Calculated properties

With transition-state theory on optB88-vdW//r²SCAN+rVV10, we obtain for the reaction [C6H5N]H* + CoCp2 → [C6H5N]Co(C5H5)* + CpH (CoCp2 = bis(cyclopentadienyl)cobalt) at a full inhibitor layer of aniline (bound by aniline → C6H6N* + ½ H2; 2.0 per nm²), less one molecule per cell, on Co(0001) (clean surface) (1.47 nm² periodic slab, gas held at 10 Pa) (remark: not checked against measurements; a structure isn't fully relaxed; from a constrained structure, not a true saddle; the final products' energy is unknown; with estimated vibrations) a log₁₀ of the net reaction rate per surface site (s⁻¹) at 150 °C, side reactions ignored of -21.8, a log₁₀ of the net reaction rate per surface site (s⁻¹) at 250 °C, side reactions ignored of -17.4 and a log₁₀ of the net reaction rate per surface site (s⁻¹) at 350 °C, side reactions ignored of -14.8.

With r²SCAN-D4//ωB97X-D3(BJ), we obtain for gaseous EtCp⁺ (triplet, cation of: ethylcyclopentadienyl radical) (remark: the singlet is spin-contaminated, so the true gap may differ much; a ground state's spin is unsure) a singlet–triplet splitting ΔE<sub>ST</sub> (singlet minus triplet, no ZPE) of 0.07 eV.